Calculated properties

HSE06 run on SrCaSiO4 [Pnma] finished: formation energy = -3.2 eV/atom
r2SCAN run on Y5In4 [Pnma] finished: net magnetic moment μ = 0.0 μB per atom
HSE06 run on Ga2Al7As9 [P3m1] finished: theoretical bandgap energy = 1.9 eV
r²SCAN, against HSE06's band edges run on GeNb2O6 [Cc], N on O's site finished: donor ionization energy = 1.95 eV, acceptor ionization energy = 0.93 eV, depth of the deepest energy level introduced by nitrogen = 0.93 eV
RPBE run on UPt7Hg2 [C2/m], (100) surface finished: RPBE adsorption energy of H = -0.07 eV, RPBE adsorption energy of S = -0.30 eV, RPBE adsorption energy difference E_ads(H) − E_ads(S) = 0.23 eV
r2SCAN run on Mg3GeN [Pm-3m], (110) surface finished: workfunction = 3.2 eV
r2SCAN run on Cu2Si2O5 [P21] finished: net magnetic moment μ = 0.0 μB per atom
the study of doping limits (r²SCAN, against HSE06's band edges) run on TiSi2O6 [C2/c] finished: p-type doping limit relative to the valence band maximum = 1.35 eV, n-type doping limit (E_CBM − E_F) = -1.03 eV
band alignment in G0W0 (on r²SCAN's bands) run on zinc-blende AlP [F-43m], (110) surface finished: E_vac − E_VBM at the G0W0 level = 6.79 eV
r2SCAN run on LiY2Mg10Si [P4/nmm] finished: mass density = 2.37 g/cm^3, energy relative to competing phases = 97 meV/atom, cohesive energy E_c = 2.35 eV/atom, total DOS at the Fermi energy = 0.55 per eV per atom
r2SCAN run on Y3C2 [C2/m] (remark: the magnetic order is undecided) finished: net magnetic moment μ = 0.2 μB per atom
r2SCAN run on Pt4Al [I4/m] (remark: the magnetic order is undecided) finished: net magnetic moment μ = 0.1 μB per atom